First-principles data

We ran r2SCAN with HSE06 band edges on InAs(110) contacted by Re (remark: this method failed a lab check: a barrier's change between two contacts on one III–V crystal; this method failed a lab check: a barrier's change between two nitrides or other such compounds on Si or Ge) and found that its electron barrier is -0.606 eV and its hole barrier is 0.855 eV.
When the cubic RbCl(100)/hexagonal MoTe2(0001) interface is calculated with r2SCAN+rVV10 with HSE06 band edges, the valence offset (film less substrate) is -2.15 eV and the conduction offset (film less substrate) is 2.94 eV.
When tetragonal MgF2(110) on top of hexagonal InGaO3(0001) is calculated with r2SCAN+rVV10, the work of separation is 0.485 J/m², the shortest distance across is 1.96 Å and the interface dipole is 1.53 eV.
We ran r2SCAN+rVV10 with HSE06 band edges on Sb(0001) on La-ended La2SiO5(010) (X1 oxyorthosilicate structure) and found that its electron barrier is 2.96 eV.
When In0.25Al0.625Ga0.125As/Al0.25Ga0.75As0.375P0.625 on GaAs(001) is calculated with HSE06+SOC, the electron barrier from the first layer into the second is -0.0955 eV, the hole barrier from the first layer into the second is 0.0828 eV, the theoretical first layer's gap is 1.79 eV and the theoretical second layer's gap is 1.78 eV.
We ran r2SCAN+rVV10 with HSE06 band edges on the rhombohedral InSe(0001)/cubic BeS(110) interface, fit 2 and found that its valence offset (film less substrate) is 1.48 eV and its conduction offset (film less substrate) is -1.47 eV.
We ran DFT-r2SCAN on a CrSi3 gate electrode on Al2O3 (remark: a learned potential made the glass) and found that its work function of the parted electrode is 4.79 eV and its unrelaxed work of separation is 1.34 J/m².
We ran DFT-r2SCAN on SiGe(110) contacted by Li and found that its interface energy is -1.24 J/m².